{"compound": "Nb₃CP", "space_group": "Cmcm", "method": "r²SCAN", "mean Bader charge (Nb) [e]": 1.17, "mean Bader charge (C) [e]": -1.87, "mean Bader charge (P) [e]": -1.63}